- otherwise H-covered Si(110), band of the bend of GeH bonded to two Ge (one mode per cell) at the reacting site after the step GeH3* → GeH* + H2(g) (at two bonded surface atoms (Ge-GeH3 and Ge-H)), 1.3 nm² cell: r2SCAN+rVV10 (remark: the product may have lower forms) harmonic frequency 558 cm-1, vibrational wavenumber in the harmonic approximation with hydrogen exchanged for deuterium 402 cm-1